* Zn segregated at the Σ3 (111)[11̄0] symmetric tilt grain boundary in fcc Ir, solute coverage of one atom per 0.77 nm²: RPBE (remark: the same calculation in r2SCAN missed its lab check) E_seg at the most favorable segregation site, relative to a substitutional site in bulk Ir (negative if bound) -0.19 eV